{"compound": "chalcopyrite MgSnAs2", "method": "PBEsol", "lowest zone-center optical phonon frequency (negative if imaginary) [cm⁻¹]": 56.68, "direction-averaged lattice contribution to the thermal conductivity at 300 K [W/(m K)]": 8.601, "phonon thermal conductivity κph in the plane normal to c at 300 K [W/(m K)]": 8.481, "c-axis phonon thermal conductivity κph at T = 300 K [W/(m K)]": 8.840, "mean phonon thermal conductivity κph at 300 K, excluding phonon-isotope scattering [W/(m K)]": 8.730}